Q: What does optB88-vdW give for a thin film exposing the (001) face of Mg2Ag (≈10 Å thick, Mg → Zn substitution at the outermost Mg sites)?
A: The calculated band gap is 0.00 eV.

Task: estimate the HSE06 hybrid DFT result for Mg3ZnS3Se in Pmm2.
Answer: calculated band gap 3.74 eV